Computed values

formula, symmetry, case, method, remark, result
Mg3WO6, P2_1/c, electrons, r²SCAN + spin-orbit coupling, -, highest power factor over relaxation time (300 K) 11 ×10¹⁰ W/(m K² s); highest power factor over relaxation time (600 K) 17 ×10¹⁰ W/(m K² s); highest power factor over relaxation time (900 K) 17 ×10¹⁰ W/(m K² s)
Ag2GaAlSe4, I-4, electrons, r²SCAN + spin-orbit coupling, -, highest power factor over relaxation time (300 K) 1.5 ×10¹⁰ W/(m K² s); highest power factor over relaxation time (600 K) 4.0 ×10¹⁰ W/(m K² s); highest power factor over relaxation time (900 K) 7.2 ×10¹⁰ W/(m K² s)
chalcopyrite copper gallium ditelluride, -, electrons, r²SCAN + spin-orbit coupling, "The undoped crystal's own electrons and holes change the coefficient by 10 μV/K or more up to 10¹⁸ per cm³ at 900 K, and the second set's often at heavier doping and lower temperature too. Those values hang on the gap, and on giving electrons and holes the same relaxation time. r2SCAN usually makes a gap too narrow. HSE06 gives these bands a gap of 1.18 eV", highest power factor over relaxation time (300 K) 13 ×10¹⁰ W/(m K² s); highest power factor over relaxation time (600 K) 41 ×10¹⁰ W/(m K² s); highest power factor over relaxation time (900 K) 68 ×10¹⁰ W/(m K² s)
half-Heusler ZrRhBi, -, holes, r²SCAN + spin-orbit coupling, "The undoped crystal's own electrons and holes change the coefficient by 10 μV/K or more up to 10¹⁸ per cm³ at 900 K, and the second set's often at heavier doping and lower temperature too. Those values hang on the gap, and on giving electrons and holes the same relaxation time. HSE06 gives these bands a gap of 1.25 eV", "highest power factor over relaxation time (with a coefficient of at least 100 microvolt per K, 600 K) 29 ×10¹⁰ W/(m K² s)"
MgHfN2, I4_1/amd, electrons, r²SCAN + spin-orbit coupling, -, highest power factor over relaxation time (300 K) 3.4 ×10¹⁰ W/(m K² s); highest power factor over relaxation time (600 K) 9.3 ×10¹⁰ W/(m K² s); highest power factor over relaxation time (900 K) 17 ×10¹⁰ W/(m K² s)
ZnGa2SeS3, P1, holes, HSE06 + spin-orbit coupling, -, highest power factor over relaxation time (300 K) 13 ×10¹⁰ W/(m K² s); highest power factor over relaxation time (600 K) 40 ×10¹⁰ W/(m K² s); highest power factor over relaxation time (900 K) 62 ×10¹⁰ W/(m K² s)
lanthanum yttriate, Imma, electrons, r²SCAN + spin-orbit coupling, -, highest power factor over relaxation time (300 K) 5.0 ×10¹⁰ W/(m K² s); highest power factor over relaxation time (600 K) 13 ×10¹⁰ W/(m K² s); highest power factor over relaxation time (900 K) 20 ×10¹⁰ W/(m K² s)
magnesium gallium oxide, P4_122, electrons, HSE06 + spin-orbit coupling, -, highest power factor over relaxation time (300 K) 2.3 ×10¹⁰ W/(m K² s); highest power factor over relaxation time (600 K) 6.3 ×10¹⁰ W/(m K² s); highest power factor over relaxation time (900 K) 11 ×10¹⁰ W/(m K² s)
RhBi2, P21/c, holes, HSE06 + spin-orbit coupling, -, highest power factor over relaxation time (300 K) 24 ×10¹⁰ W/(m K² s); highest power factor over relaxation time (600 K) 48 ×10¹⁰ W/(m K² s); highest power factor over relaxation time (900 K) 49 ×10¹⁰ W/(m K² s)
SrSiO3, P-1, electrons, HSE06 + spin-orbit coupling, -, highest power factor over relaxation time (300 K) 2.9 ×10¹⁰ W/(m K² s); highest power factor over relaxation time (600 K) 7.9 ×10¹⁰ W/(m K² s); highest power factor over relaxation time (900 K) 14 ×10¹⁰ W/(m K² s)
stannite Cu2BeSnS4, -, electrons, HSE06 + spin-orbit coupling, -, "highest power factor over relaxation time (with a coefficient of at least 100 microvolt per K, 300 K) 2.7 ×10¹⁰ W/(m K² s)"
palladium(II) selenite, P2_1/m, electrons, r²SCAN + spin-orbit coupling, "The undoped crystal's own electrons and holes change the coefficient by 10 μV/K or more up to 10¹⁸ per cm³ at 900 K, and the second set's often at heavier doping and lower temperature too. Those values hang on the gap, and on giving electrons and holes the same relaxation time. r2SCAN usually makes a gap too narrow. HSE06 gives these bands a gap of 2.80 eV", highest power factor over relaxation time (300 K) 14 ×10¹⁰ W/(m K² s); highest power factor over relaxation time (600 K) 32 ×10¹⁰ W/(m K² s); highest power factor over relaxation time (900 K) 42 ×10¹⁰ W/(m K² s)